We ran r²SCAN+rVV10 on cubic ZnIn2S4 (space group Fd-3m) (face: (1 0 0)) and found that its Wulff-averaged surface energy is 0.67 J/m2, its flatness of the equilibrium crystal habit is 1, its crystal elongation from the Wulff construction is 1, its sphericity of the equilibrium crystal shape is 0.98, its formation energy E$_f$ of 5 nm NPs is -0.729 eV/atom and its proportion of the equilibrium crystal habit covered by {100} faces is 7 %. We ran r²SCAN+rVV10 on Sc7PbB12Bi (space group P3m1) and found that its Wulff-averaged surface energy is 0.73 J/m2, its relative area of the most exposed facet family in the Wulff construction is 79 %, its flatness of the equilibrium crystal habit is 7.69, its crystal elongation from the Wulff construction is 1 and its formation energy E$_f$ of 5 nm NPs is -0.666 eV/atom. We ran r²SCAN on praseodymium oxytelluride (space group I4/mmm, #139) and found that its Wulff-averaged surface energy is 0.78 J/m2, its flatness of the equilibrium crystal habit is 1.41, its crystal elongation from the Wulff construction is 1, its sphericity of the equilibrium crystal shape is 0.89 and its formation energy E$_f$ of 5 nm NPs is -2.991 eV/atom. We ran r²SCAN+U on CrNaCs$_2$F$_6$ (space group R$\bar{3}$m, #166) and found that its Wulff-averaged surface energy is 0.33 J/m2, its relative area of the most exposed facet family in the Wulff construction is 84 %, its flatness of the equilibrium crystal habit is 1, its crystal elongation from the Wulff construction is 1.47 and its formation energy E$_f$ of 5 nm NPs is -3.087 eV/atom. When Ag$_2$SrO$_4$ (space group P4$_2$/mmc, #131) is calculated with r²SCAN, the Wulff-averaged surface energy is 0.71 J/m2, the relative area of the most exposed facet family in the Wulff construction is 39 %, the flatness of the equilibrium crystal habit is 1, the crystal elongation from the Wulff construction is 1.53, the sphericity of the equilibrium crystal shape is 0.90 and the formation energy E$_f$ of 5 nm NPs is -0.881 eV/atom. When AlCsTe$_2$ (space group C2/c, #15) is calculated with r²SCAN+rVV10, the Wulff-averaged surface energy is 0.31 J/m2, the relative area of the most exposed facet family in the Wulff construction is 31 %, the flatness of the equilibrium crystal habit is 1.46, the crystal elongation from the Wulff construction is 1.01, the sphericity of the equilibrium crystal shape is 0.90 and the formation energy E$_f$ of 5 nm NPs is -0.911 eV/atom. When tetragonal β-bismuth(III) oxide is calculated with r²SCAN, the Wulff-averaged surface energy is 0.38 J/m2, the relative area of the most exposed facet family in the Wulff construction is 57 %, the flatness of the equilibrium crystal habit is 1.11, the crystal elongation from the Wulff construction is 1, the sphericity of the equilibrium crystal shape is 0.93 and the formation energy E$_f$ of 5 nm NPs is -1.222 eV/atom. When Ta7InTe2 (space group P4/mmm) is calculated with r²SCAN+rVV10, the Wulff-averaged surface energy is 0.63 J/m2, the relative area of the most exposed facet family in the Wulff construction is 72 %, the flatness of the equilibrium crystal habit is 4.82, the crystal elongation from the Wulff construction is 1 and the formation energy E$_f$ of 5 nm NPs is 0.056 eV/atom. We ran r²SCAN on Nb$_{10}$Sc$_2$Ba$_4$O$_{17}$F$_2$ (space group I4/mmm, #139) and found that its Wulff-averaged surface energy is 0.65 J/m2, its relative area of the most exposed facet family in the Wulff construction is 66 %, its flatness of the equilibrium crystal habit is 4, its crystal elongation from the Wulff construction is 1, its sphericity of the equilibrium crystal shape is 0.65 and its formation energy E$_f$ of 5 nm NPs is -2.752 eV/atom. We ran r²SCAN+rVV10 on Sc$_3$KS$_4$ (space group R$\bar{3}$m, #166) and found that its Wulff-averaged surface energy is 0.63 J/m2, its flatness of the equilibrium crystal habit is 1.11, its crystal elongation from the Wulff construction is 1, its sphericity of the equilibrium crystal shape is 0.83 and its formation energy E$_f$ of 5 nm NPs is -1.988 eV/atom. When Na2Sn2(SO4)3 (space group I213) is calculated with PBEsol (remark: with most of the surface rearranged), the Wulff-averaged surface energy is 0.29 J/m2, the flatness of the equilibrium crystal habit is 1, the crystal elongation from the Wulff construction is 1, the sphericity of the equilibrium crystal shape is 0.94 and the formation energy E$_f$ of 5 nm NPs is -1.577 eV/atom. When W$_7$KSi$_6$N$_{18}$ (space group C2/m, #12) is calculated with r²SCAN, the Wulff-averaged surface energy is 0.39 J/m2, the relative area of the most exposed facet family in the Wulff construction is 88 %, the flatness of the equilibrium crystal habit is 13.69, the crystal elongation from the Wulff construction is 1.05 and the sphericity of the equilibrium crystal shape is 0.36. When Ba3Sr3Ga2N6 (space group P-6) is calculated with r²SCAN (remark: with most of the surface rearranged), the Wulff-averaged surface energy is 0.63 J/m2, the flatness of the equilibrium crystal habit is 1.47, the crystal elongation from the Wulff construction is 1 and the formation energy E$_f$ of 5 nm NPs is -0.610 eV/atom. We ran r²SCAN on Ta$_{31}$Sb$_5$Se$_4$ (space group P4, #75) and found that its Wulff-averaged surface energy is 0.72 J/m2, its relative area of the most exposed facet family in the Wulff construction is 76 %, its flatness of the equilibrium crystal habit is 5.51, its crystal elongation from the Wulff construction is 1 and its formation energy E$_f$ of 5 nm NPs is 0.012 eV/atom. We ran r²SCAN+rVV10 on SnMgAs$_2$ (space group Pna2$_1$, #33) and found that its Wulff-averaged surface energy is 0.75 J/m2, its relative area of the most exposed facet family in the Wulff construction is 27 % and its flatness of the equilibrium crystal habit is 1.07. We ran r²SCAN on calcium iridate (space group C2/m, #12) and found that its Wulff-averaged surface energy is 1.15 J/m2, its relative area of the most exposed facet family in the Wulff construction is 31 %, its flatness of the equilibrium crystal habit is 1.31, its crystal elongation from the Wulff construction is 1.05, its sphericity of the equilibrium crystal shape is 0.88 and its formation energy E$_f$ of 5 nm NPs is -1.695 eV/atom. When SnCu$_4$Li (space group F$\bar{4}$3m, #216) (face: (1 0 0)) is calculated with r²SCAN, the Wulff-averaged surface energy is 1.22 J/m2, the flatness of the equilibrium crystal habit is 1, the crystal elongation from the Wulff construction is 1, the sphericity of the equilibrium crystal shape is 0.97, the formation energy E$_f$ of 5 nm NPs is 0.034 eV/atom and the proportion of the equilibrium crystal habit covered by {100} faces is 27 %. When Sc$_4$O$_4$N (space group R$\bar{3}$m, #166) is calculated with r²SCAN, the Wulff-averaged surface energy is 0.60 J/m2, the relative area of the most exposed facet family in the Wulff construction is 69 %, the flatness of the equilibrium crystal habit is 4.11, the crystal elongation from the Wulff construction is 1, the sphericity of the equilibrium crystal shape is 0.64 and the formation energy E$_f$ of 5 nm NPs is -3.193 eV/atom. We ran r²SCAN on NaSr2YOs4Si4 (space group P4/mmm) and found that its Wulff-averaged surface energy is 0.64 J/m2, its relative area of the most exposed facet family in the Wulff construction is 72 %, its flatness of the equilibrium crystal habit is 4.97, its crystal elongation from the Wulff construction is 1, its sphericity of the equilibrium crystal shape is 0.62 and its formation energy E$_f$ of 5 nm NPs is -0.397 eV/atom. When TiAsTe$_4$ (space group Cm, #8) is calculated with vdW-DF-cx, the Wulff-averaged surface energy is 0.39 J/m2, the relative area of the most exposed facet family in the Wulff construction is 38 %, the flatness of the equilibrium crystal habit is 1.76, the crystal elongation from the Wulff construction is 1.49, the sphericity of the equilibrium crystal shape is 0.83 and the formation energy E$_f$ of 5 nm NPs is -0.263 eV/atom. We ran r²SCAN+rVV10 on K2Ba5Mg4Mn8As12 (space group I4/mmm) and found that its Wulff-averaged surface energy is 0.46 J/m2, its relative area of the most exposed facet family in the Wulff construction is 66 %, its flatness of the equilibrium crystal habit is 4.13, its crystal elongation from the Wulff construction is 1, its sphericity of the equilibrium crystal shape is 0.67 and its formation energy E$_f$ of 5 nm NPs is -0.847 eV/atom. When barium superoxide (space group P6$_3$/mmc, #194) is calculated with r²SCAN+rVV10, the Wulff-averaged surface energy is 0.35 J/m2, the relative area of the most exposed facet family in the Wulff construction is 40 %, the flatness of the equilibrium crystal habit is 1.85, the crystal elongation from the Wulff construction is 1, the sphericity of the equilibrium crystal shape is 0.88 and the formation energy E$_f$ of 5 nm NPs is -1.253 eV/atom. We ran r²SCAN on Ti$_2$Zr$_4$La$_2$N$_9$ (space group C2/m, #12) and found that its Wulff-averaged surface energy is 1.08 J/m2, its relative area of the most exposed facet family in the Wulff construction is 51 %, its flatness of the equilibrium crystal habit is 1.2, its crystal elongation from the Wulff construction is 1.08, its sphericity of the equilibrium crystal shape is 0.87 and its formation energy E$_f$ of 5 nm NPs is -1.615 eV/atom. When Ta$_5$Si$_{11}$ (space group C222, #21) is calculated with r²SCAN, the Wulff-averaged surface energy is 1.37 J/m2, the relative area of the most exposed facet family in the Wulff construction is 51 %, the flatness of the equilibrium crystal habit is 2.31, the crystal elongation from the Wulff construction is 1, the sphericity of the equilibrium crystal shape is 0.82 and the formation energy E$_f$ of 5 nm NPs is -0.177 eV/atom.